First-principles data

| Crystal | Case | Theory | Length of the breaking H-H bond at the TS [Å] | Imaginary frequency of the transition state (magnitude, rigid slab) [cm-1] | q_Bader(ads) at the TS [e] | ΔE_ZPE‡ for the forward reaction [eV] |
|---|---|---|---|---|---|---|
| surface reaction H2(ad) → 2 H(ad) on Mo(110) with coadsorbed CO (12.5 nm⁻²) | 1.12 nm² cell | rev-vdW-DF2 | 1.11 | 663 | -0.30 | 0.02 |
| reaction H2* → 2 H* on Al-terminated RuAl(100) precovered with 1.9 tmm per nm² | 1.07 nm² cell, tmm: trimethylenemethane | rev-vdW-DF2 | 1.06 | 1159 | -0.56 | -0.01 |